Calculated properties

- SrV10O15 [Cmce]: HSE06 calculated band gap 1.81 eV
- Mg2 Na3 Np1 O6 [C2/m]: r²SCAN electron effective mass along [010] 7.1 m₀, electron effective mass along a 7.2 m₀, effective mass of electrons along the ab-plane normal 49 m₀
- Ag1 In1 Y1 [P$\bar{6}$m2]: r²SCAN average Bader volume per Y atom 17.2 Å^3, average Bader volume per Ag atom 25.8 Å^3, average Bader volume per In atom 27.6 Å^3
- Ge2 Ir1 Mn2 Rh1 Ti2 [P$\bar{4}$m2]: r²SCAN E_above_hull 152 meV per atom, energy of cohesion 5.03 eV per atom, crystal density 10.16 g/cm3, formation energy with SOC -0.511 eV per atom
- Co3 Pt3 V2 [Pmmm]: r²SCAN magnetic moment at the V site -1.70 Bohr magnetons
- TlAg2RhF8 [P2/m]: r²SCAN E$_{form}$ -1.65 eV per atom
- Ca1 Fe1 O10 Si4 [P4/ncc]: r2SCAN+U average Bader charge of Ca 1.66 e, average Bader charge of Fe 1.47 e, average Bader charge of Si 3.35 e, average Bader charge of O -1.65 e
- Ce1 Gd3 S4 [C2/m]: r²SCAN volume per atom 22.4 Å³/atom
- Ag2AuAsSe4 [I-4]: r2SCAN+rVV10 L* (CIELAB colour) 64, a* (CIELAB colour) -3, b* -7, chroma (C*$_{ab}$) 7
- B2 O8 Si2 Sr1 [Pnma]: r²SCAN average Bader volume per Sr atom 17.2 Å^3, average Bader volume per Si atom 2.7 Å^3, average Bader volume per B atom 1.1 Å^3, average Bader volume per O atom 14.9 Å^3
- N2 Sc1 Ta1 [R3m]: r²SCAN absolute value of eQV_zz/h at the tantalum nucleus 108 MHz, position of the highest-frequency peak in the tantalum NQR spectrum 23.1 MHz
- Al1 Co4 Sc3 [Pmmm]: r²SCAN electric field gradient V$_{zz}$ at Al 1.42 ×10²¹ V/m², Al quadrupolar asymmetry parameter η$_{Q}$ 0.51, absolute value of eQV_zz/h at the aluminum nucleus 5.03 MHz, position of the highest-frequency peak in the aluminum NQR spectrum 1.44 MHz
- As2 Ca1 O6 Pb2 [C2/m]: r²SCAN electric field gradient V$_{zz}$ at As -23.9 ×10²¹ V/m², As quadrupolar asymmetry parameter η$_{Q}$ 0.52, absolute value of eQV_zz/h at the arsenic nucleus 180 MHz, position of the highest-frequency peak in the arsenic NQR spectrum 93.9 MHz
- Al4 Ce1 Rh1 Si2 [P4/mmm]: r²SCAN electron occupation of the 5d subshell per cerium atom 2.2, E$_{F}$-referenced center of mass of the occupied Ce 5d partial DOS -3.24 eV, electron occupation of the 4f subshell per cerium atom 1.3, E$_{F}$-referenced center of mass of the occupied Ce 4f partial DOS -0.46 eV, electron occupation of the 4d subshell per rhodium atom 8.5, E$_{F}$-referenced center of mass of the occupied Rh 4d partial DOS -3.48 eV
- Ag4 Au2 Ga1 [Cmmm]: r²SCAN ε′(633 nm) -13, dielectric loss factor ε″ at 633 nm wavelength 11
- F6 Mn1 Yb1 [P$\bar{1}$]: r2SCAN+U volume per atom 15.1 Å³/atom